Simulation summary

When the Sc<sub>Hf</sub>-Zr<sub>Hf</sub> associate in monoclinic HfO<sub>2</sub> (No. 14) (charge +1, spin 1, about C1 symmetry, nucleus: O with 3 Hf at 2.04 to 2.20 Å, 4.03 Å from the atom with the most spin) is calculated with HSE06, the principal ¹⁷O hyperfine value (smallest in size) is -0.90 MHz, the principal ¹⁷O hyperfine value (middle in size) is -1.26 MHz, the principal ¹⁷O hyperfine value (largest in size) is -27.2 MHz and the core-polarization part of the isotropic ¹⁷O hyperfine coupling is 7.35 MHz.